Calculated properties

ordered Mg0.5Zn0.5O (No. 26), O-site P, chemically ordered alloy, host site 2a with 2 Mg/2 Zn coordination, d_avg = 1.98 Å; DFT-HSE06; distance from the P atom to its nearest neighbour, O (charge +7): 1.53 Å; displacement of the P atom from the lattice site (charge +7): 1.73 Å; distance from the P atom to its nearest neighbour, O (charge +5): 1.61 Å; displacement of the P atom from the lattice site (charge +5): 1.60 Å; distance from the P atom to its nearest neighbour, O (charge +3): 1.66 Å; displacement of the P atom from the lattice site (charge +3): 1.50 Å
YAG (yttrium aluminum garnet) (No. 230), O-site P; DD-RSH-CAM; distance from the P atom to its nearest neighbour, O (charge +7): 1.50 Å; displacement of the P atom from the lattice site (charge +7): 1.54 Å